Calculated properties

HSE run on monoclinic HfO2, (H_{i} + F_{O}) complex, ground-state configuration in each charge state (remark: its two charges lie on unlike sites or axes; not checked against measurements) finished: transition level (0/−2) above Ev = 5.53 eV, pressure dependence of the (0/-2) level above EV, d(ET − EV)/dP = 13 meV/GPa, pressure dependence of the (0/-2) level depth below EC, d(EC − ET)/dP = -13 meV/GPa